Simulation summary

According to hybrid DFT (HSE06), Ru3As2 (space group P-3m1) has a wavenumber of the lowest-lying optical phonon at the Brillouin zone centre (negative if imaginary) of 133.2 cm^-1.
According to PET-OMat-S (machine-learned potential), rhombohedral Al2PtSr (space group R-3m) has a wavenumber of the lowest-lying optical phonon at the Brillouin zone centre (negative if imaginary) of 58.92 cm^-1.
According to r2SCAN+rVV10, trigonal Pt2NbSSe5 (space group P3m1) has a wavenumber of the lowest-lying optical phonon at the Brillouin zone centre (negative if imaginary) of 20.85 cm^-1.
According to PET-OMat-S (machine-learned potential), Ga3Al3P2Sb4 (space group P3m1) (-1.5% uniaxial strain along [11-20]) has a wavenumber of the lowest-lying optical phonon at the Brillouin zone centre (negative if imaginary) of 29.56 cm^-1.